1. InGeTe3 in #162: DFT (LDA) (remark: doubtful: it includes the strain energy of another functional's geometry) formation energy per atom -0.17 eV atom⁻¹